Simulation summary

Q: What does optB86b-vdW give for InAl₂GaP₂Bi₂ (Amm2, No. 38) (remark: doubtful: it includes the strain energy of another functional's geometry)?
A: The energy of mixing from InGa3P2Bi2 and InAl3P2Bi2 in the Amm2 structure is 1.470 meV/atom.